crystal & space group & system & theory & remark & result \\
\hline
Ni8CuRhAl10 & I4/mmm & - & BEEF-vdW & - & density of states within about 0.4 eV of the Fermi level 0.419 states/eV per atom \\
LuB12 & Fm-3m & - & r²SCAN+SOC & - & density of states within about 0.4 eV of the Fermi level 0.070 states/eV per atom \\
trigonal TiHf$_{3}$Se$_{5}$Te$_{3}$ & No. 156 & - & rev-vdW-DF2 & - & density of states within about 0.4 eV of the Fermi level 0.318 states/eV per atom \\
Ni12AlAgCu2 & P-1 & +3% biaxial strain in the (010) plane & HSE06 & - & density of states within about 0.4 eV of the Fermi level 0.275 states/eV per atom; spin polarisation near the Fermi level -17.45 %; largest spin moment on one atom 0.988 μB \\
rhombohedral VAg$_{3}$Sc$_{3}$Se$_{8}$ & No. 166 & - & r2SCAN & - & density of states within about 0.4 eV of the Fermi level 0.390 states/eV per atom; spin polarisation near the Fermi level 38.68 %; largest spin moment on one atom 1.603 μB \\
rhombohedral ZrSc$_{8}$P$_{6}$ & No. 148 & at 1.5 GPa & r²SCAN+SOC & - & density of states within about 0.4 eV of the Fermi level 0.442 states/eV per atom \\
Mo6Co7 & R-3m & - & PBEsol & - & density of states within about 0.4 eV of the Fermi level 1.181 states/eV per atom; spin polarisation near the Fermi level -5.18 %; largest spin moment on one atom 0.980 μB \\
orthorhombic PbRhHf & No. 62 & - & r²SCAN+rVV10 & - & density of states within about 0.4 eV of the Fermi level 0.521 states/eV per atom \\
orthorhombic BiAlS & No. 62 & - & mBEEF & - & density of states within about 0.4 eV of the Fermi level 0.207 states/eV per atom \\
tetragonal Ni$_{3}$P & - & +2.4% uniaxial strain along [001], other dimensions held & PBEsol & - & density of states within about 0.4 eV of the Fermi level 0.666 states/eV per atom; energy relative to the unstrained cell 5.131 meV/atom; uniaxial stress, positive in tension 6.623 GPa \\
Sr3Fe2O4F2 & I4/mmm & - & HSEsol & doubtful: the run may have ended in a false, metastable or unconverged electronic or spin state & density of states within about 0.4 eV of the Fermi level 0.074 states/eV per atom; spin polarisation near the Fermi level -99.63 % \\
monoclinic Pt$_{3}$Co$_{7}$Fe$_{2}$ & No. 8 & -3% biaxial strain in the (001) plane & vdW-DF2 & - & density of states within about 0.4 eV of the Fermi level 1.008 states/eV per atom; spin polarisation near the Fermi level -49.93 %; largest spin moment on one atom 2.643 μB \\
rhombohedral CoRuSi$_{4}$ & No. 166 & at 15 GPa & AM05 & - & density of states within about 0.4 eV of the Fermi level 0.362 states/eV per atom \\
hexagonal Cr$_{6}$NbGe$_{6}$ & No. 191 & - & r2SCAN & - & density of states within about 0.4 eV of the Fermi level 0.838 states/eV per atom \\
monoclinic Ni$_{4}$Ti$_{4}$GeSi$_{3}$ & No. 6 & +1% uniaxial strain along [100], other dimensions held & LDA & - & density of states within about 0.4 eV of the Fermi level 0.541 states/eV per atom \\
C12H16Cl2AuN4O2 & P-1 & at 4 GPa & optB88-vdW & doubtful: the average over energy may be far from the value at the Fermi level itself, and can even change the other way & density of states within about 0.4 eV of the Fermi level 0.073 states/eV per atom \\